Computed values

[r2SCAN meta-GGA] WNbS4, two-dimensional crystal, both in-plane lattice constants changed by +2.4%: mean nearest-neighbour distance = 2.439 Å, distance between the outermost atomic planes = 3.066 Å, smallest first-neighbour distance of tungsten = 2.424 Å, longest W–neighbour distance in the first coordination sphere = 2.443 Å